DFT results

Ti3Tc3BP2 (P-62m)
functional: r2SCAN
density: 7.28 g/cm³
energy above competing phases: -98 meV/atom
cohesive energy: 6.17 eV/atom
states at Fermi level: 0.12 per eV per atom

RuTh<sub>3</sub> (No. 121)
functional: r2SCAN
density: 12.22 g/cm³
energy above competing phases: 95 meV/atom
cohesive energy: 6.28 eV/atom
states at Fermi level: 1.09 per eV per atom

PbDy2Si2S8 (C2/c)
functional: r2SCAN
density: 4.74 g/cm³
energy above competing phases: 9 meV/atom
measured: PbDy2Si2S8 (R-3c): density = 4.777 g/cm³ (powder, calculated from X-ray cell)

ordered SiSe<sub>0.5</sub>S<sub>1.5</sub> (No. 17)
functional: vdW-DF-cx
density: 2.87 g/cm³
energy above competing phases: 9 meV/atom

NbHfCAs (No. 164)
functional: r2SCAN
density: 9.91 g/cm³
energy above competing phases: -8 meV/atom
cohesive energy: 6.78 eV/atom
states at Fermi level: 0.16 per eV per atom

AuPtNb (No. 59)
functional: PBEsol
density: 16.59 g/cm³
states at Fermi level: 0.45 per eV per atom

ZrY<sub>3</sub>H<sub>12</sub> (No. 44)
functional: r2SCAN
density: 4.28 g/cm³
energy above competing phases: 14 meV/atom
cohesive energy: 3.52 eV/atom
states at Fermi level: 0.10 per eV per atom

Zr<sub>3</sub>Lu<sub>2</sub>O<sub>9</sub> (No. 2)
functional: r2SCAN
density: 7.50 g/cm³
energy above competing phases: 20 meV/atom
cohesive energy: 7.44 eV/atom

BiSbCI<sub>2</sub> (No. 156)
functional: r2SCAN+rVV10
density: 7.18 g/cm³
energy above competing phases: 807 meV/atom
cohesive energy: 2.66 eV/atom
states at Fermi level: 0.06 per eV per atom

ZnSr<sub>2</sub>N<sub>2</sub> (No. 139)
functional: r2SCAN+rVV10
density: 4.76 g/cm³
energy above competing phases: -149 meV/atom
cohesive energy: 3.80 eV/atom

Bi<sub>2</sub>PbLi (No. 123)
functional: r2SCAN
density: 9.13 g/cm³
energy above competing phases: 88 meV/atom
cohesive energy: 2.37 eV/atom
states at Fermi level: 0.41 per eV per atom

AlCuLi (No. 194)
functional: r2SCAN
density: 3.97 g/cm³
energy above competing phases: 58 meV/atom
cohesive energy: 3.20 eV/atom
states at Fermi level: 0.24 per eV per atom

Mg7Pd3 (P4/mbm)
functional: r2SCAN
density: 4.25 g/cm³
cohesive energy: 2.84 eV/atom
states at Fermi level: 0.373 per eV per atom

GaSc<sub>3</sub>S<sub>6</sub> (No. 36)
functional: PBEsol
density: 3.43 g/cm³

ZnKP (No. 194)
functional: r2SCAN+rVV10
density: 3.16 g/cm³
energy above competing phases: -103 meV/atom
cohesive energy: 2.63 eV/atom

CsH (No. 63)
functional: r2SCAN+rVV10
density: 3.94 g/cm³
energy above competing phases: 16 meV/atom
cohesive energy: 1.84 eV/atom
measured: CsH (Fm-3m): cohesive energy = 82 kcal/mol (atomization energy per formula unit); CsH (rock salt, Fm-3m): density = 3.42 g/cm³ (direct determination)

Al<sub>2</sub>LuLi (No. 216)
functional: r2SCAN
density: 5.46 g/cm³
cohesive energy: 3.44 eV/atom
states at Fermi level: 0.318 per eV per atom

Hf2SnC MAX phase (P63/mmc)
functional: PBEsol
density: 11.95 g/cm³
states at Fermi level: 0.39 per eV per atom
measured: density = 11.8 g/cm³

Rh<sub>2</sub>FeTi (No. 225)
functional: r2SCAN
density: 9.22 g/cm³
energy above competing phases: 85 meV/atom
cohesive energy: 5.59 eV/atom
states at Fermi level: 1.05 per eV per atom

Cs2Sr2(CO3)3 (I213)
functional: PBEsol
density: 4.13 g/cm³

TcZr<sub>6</sub>Sb<sub>2</sub> (No. 189)
functional: r2SCAN
density: 7.51 g/cm³
cohesive energy: 5.64 eV/atom
states at Fermi level: 0.867 per eV per atom

Ta<sub>3</sub>Te<sub>4</sub> (No. 176)
functional: r2SCAN+rVV10
density: 9.73 g/cm³
energy above competing phases: 53 meV/atom
cohesive energy: 5.35 eV/atom
states at Fermi level: 0.41 per eV per atom

BePt<sub>3</sub>NdB (No. 187)
functional: r2SCAN+rVV10
density: 14.06 g/cm³
states at Fermi level: 0.336 per eV per atom

Ni<sub>3</sub>Li<sub>5</sub>N<sub>3</sub> (No. 189)
functional: r2SCAN+rVV10
density: 3.40 g/cm³
energy above competing phases: -35 meV/atom
cohesive energy: 3.79 eV/atom
states at Fermi level: 0.30 per eV per atom